DFT results

| Formula | System | Functional | Remark | Core-level Cu 2p3/2 binding energy (from the Fermi level, calibrated to one measured line) [eV] | Core-level Cu 2p3/2 binding-energy shift (relative to the substrate's own line) [eV] |
|---|---|---|---|---|---|
| clean Cu(111) surface | surface Cu atom (bonded to 9 Cu, and to Sb of the adsorbate; level with the adsorbate-free surface's top heavy atom; one of 3 alike) beside reacted SbBr3 (split into Sb (on Cu) and 3 × Br (on Cu)), θ = 1.14 nm⁻² | RPBE ΔSCF on r2SCAN+rVV10 geometries | its lab check passed, but had no case like this; other products may be lower | 932.91 | 0.10 |